PBEsol run on Hf5ZrS3 [R3] finished: bulk modulus B0 = 142 GPa
GAM run on Mg2Pb2S3Se [Cmm2] finished: calculated band gap Eg = 1.05 eV